Computed values

zincite (ZnO), (N_O + F_O) complex, charge +1, spin 1/2, about Cs symmetry, nucleus: Zn with 3 O at 1.95 to 1.97 Å and 1 N at 2.03 Å, 2.03 Å from the atom with the most spin, mean of 2 alike by HSE06 hybrid DFT (remark: the isotropic part lacks core polarization) → a_iso(⁶⁷Zn) -0.72 MHz, axial component (A∥ − A_iso)/2 of the ⁶⁷Zn hyperfine tensor 8.19 MHz